Calculated properties

adsorbate-free Co(0001), surface Co atom (bonded to 9 Co, and to Cl and Mo of the adsorbate; 0.1 Å above the adsorbate-free surface's top heavy atom) beside reacted MoO2Cl2 (split into ClMoO2 (on Co) and Cl (on Co)), adsorbate coverage of 1.19 per nm² by PBEsol ΔSCF on r2SCAN+rVV10 geometries (remark: its lab check passed, but had no case like this; other products may be lower; about the mean of a spin-split line) => core-level Co 2p3/2 binding-energy shift (relative to the substrate's own line) -0.18 eV
clean Si-Co-Si trilayer-terminated CoSi₂(111), surface Co atom (bonded to 7 Si, and to C of the adsorbate; 0.7 Å below the adsorbate-free surface's top heavy atom) beside intact adsorbed CO2, adsorbate coverage of 0.91 per nm² by RPBE ΔSCF on r2SCAN+rVV10 geometries (remark: its lab check passed, but had no case like this) => core-level Co 2p3/2 binding-energy shift (relative to the substrate's own line) 0.32 eV